{"compound": "m-hafnium dioxide", "system": "(001) face, 7.8 Å thick", "method": "DFT (PBE)", "remark": "doubtful: it includes the strain energy of another functional's geometry", "surface energy [J/m2]": 1.45}